Crystal, Space group, Case, Theory, Result
MgCd2WO6, R3, shear strain of +4.5% between the [0001] and [11-20] directions, DFT-r2SCAN, mean distance to the nearest neighbour 1.986 Å; shortest distance from Mg to its first shell of neighbours 2.021 Å
IrCoAl2, Fm-3m, on the lattice of IrRhAl2, DFT-r2SCAN, mean distance to the nearest neighbour 2.586 Å; mean distance from the Co site to its 8 nearest neighbours 2.586 Å
Y2Pt3Si, R-3m, in the unit cell of Y2Rh3Si, DFT-r2SCAN, mean distance to the nearest neighbour 2.640 Å; mean distance from the Pt site to its 12 nearest neighbours 2.871 Å
Pb2ZnSnS4, Pmm2, on the lattice of Pb2CdSnS4, DFT-r2SCAN, mean distance to the nearest neighbour 2.710 Å; mean distance from the Zn site to its 6 nearest neighbours 2.791 Å
HgZnSe2, I-42d, in the unit cell of CdZnSe2, DFT-PBEsol, mean distance to the nearest neighbour 2.486 Å; mean distance from the Hg site to its 4 nearest neighbours 2.641 Å
InAl3N3Sb, Pm, in the unit cell of InAl3N3As, DFT-r2SCAN, mean distance to the nearest neighbour 1.974 Å; mean distance from the Sb site to its 4 nearest neighbours 2.518 Å
Ge2SeTe, R3m, "uniaxial [1-100] strain of +3%, laterally clamped", r2SCAN+rVV10, mean distance to the nearest neighbour 2.686 Å; shortest distance from Ge to its first shell of neighbours 2.609 Å; longest distance from Ge to its first shell of neighbours 2.794 Å
Sc2HfO5, C2/c, in the unit cell of Lu2HfO5, DFT-r2SCAN, mean distance to the nearest neighbour 2.096 Å; mean distance from the Sc site to its 6 nearest neighbours 2.215 Å